Crystal & Symmetry & System & Theory & Remark & Result \\
\hline
trigonal Ag$_{2}$CuPd$_{3}$ & No. 164 & - & r2SCAN & - & density of states within about 0.4 eV of the Fermi energy 0.822 states/eV per atom; highest Gamma-point phonon wavenumber of the calculated cell 200.8 1/cm; ΔH$_{mix}$ relative to PdCu (Pm$\bar{3}$m) and PdAg (Pm$\bar{3}$m) 42.68 meV/atom \\
cubic Sc$_{3}$MgN & No. 221 & - & PBEsol & - & softest optical mode frequency at q = 0 (negative if unstable) 192.1 1/cm \\
Hg2PI2 & P-1 & - & LDA & - & V/N 30.2 Å³/atom \\
tetragonal Al$_{2}$CuAg & No. 119 & - & PBEsol & - & V/N 14.7 Å³/atom \\
zinc-blende CdS & F-43m & +2% uniaxial strain along [001], other dimensions held & vdW-DF-cx & - & ΔE vs. the undeformed cell 1.899 meV/atom; uniaxial tensile stress (negative in compression) 1.368 GPa \\
tetragonal Ti$_{2}$YN$_{3}$ & No. 139 & under an applied pressure of 3 GPa & r2SCAN & - & a-axis lattice constant 3.177 angstrom; unit-cell parameter c 13.23 angstrom; density ρ 5.636 g/cc; average nearest-neighbour interatomic distance 2.080 angstrom; minimum distance from Y to its nearest neighbors 2.246 angstrom; maximum distance from Y to its first-shell neighbors 2.336 angstrom \\
ScAlN2 & C2/m & - & rVV10 & doubtful: it includes the strain energy of another functional's geometry & ΔH$_{f}$ -1.53 eV/atom \\
tetragonal MoK$_{2}$Cl$_{4}$Br$_{2}$ & No. 139 & - & r2SCAN & without LO-TO splitting & highest optical phonon frequency at Γ 333 1/cm \\
RbPdO6Br & P312 & - & evGW0@PBEsol & - & calculated bandgap 3.41 eV \\
Ba2GaO3Cl & P4/nmm & on the lattice of Ba2InO3Cl & r2SCAN & - & average nearest-neighbour interatomic distance 2.372 angstrom; mean distance between the gallium site and the 5 closest atoms 2.086 angstrom \\
orthorhombic CoYLa & No. 71 & under an applied pressure of 2 GPa & HSE06 & - & V/N 25.0 Å³/atom \\
Cu2MgI4 & I-42m & - & MACE-MPA-0 (machine-learned potential) & - & bulk modulus B$_{0}$ 16 GPa \\
tetragonal GaInAg$_{2}$S$_{4}$ & No. 121 & - & PBEsol & without LO-TO splitting & highest optical phonon frequency at Γ 339 1/cm \\
Ag2AuZn3 & R-3m & - & LDA & - & calculated bandgap 0.00 eV \\
tetragonal CuNaC$_{2}$ & No. 123 & - & PBEsol & doubtful & static k value 6.9 \\
monoclinic SnRb$_{2}$Cl$_{2}$Br$_{4}$ & No. 12 & - & mTASK & - & calculated bandgap 3.02 eV \\